Simulation summary

Q: What does SevenNet-0 (machine-learned potential) give for BeSiP2 [Pmn21, orthorhombic]?
A: The bulk elastic modulus is 78 GPa.

Task: estimate the PET-OMAD-S (machine-learned potential) result for SrY4Pt4 [C2/m, monoclinic].
Answer: bulk elastic modulus 63 GPa

Task: estimate the PET-OMat-S (machine-learned potential) result for Ta2Co3Sn [P63/mmc, hexagonal].
Answer: bulk elastic modulus 195 GPa

Task: estimate the PET-OMat-S+D3(BJ) (machine-learned potential) result for Ti3Br5Cl [Cm].
Answer: bulk elastic modulus 35 GPa

Q: What does DFT (PBEsol) give for Sc4ZrRh5 [P4/mmm, tetragonal]?
A: The bulk elastic modulus is 153 GPa.

Task: estimate the r2SCAN meta-GGA result for PdRhNi2AsP [P4mm, tetragonal].
Answer: bulk elastic modulus 191 GPa

Q: What does r2SCAN meta-GGA give for Ta2Ir5RuSi4 [I4/mmm, tetragonal]?
A: The bulk elastic modulus is 289 GPa.

Q: What does DFT (PBEsol) give for ZnIn2S4 [P-42m]?
A: The bulk elastic modulus is 43 GPa.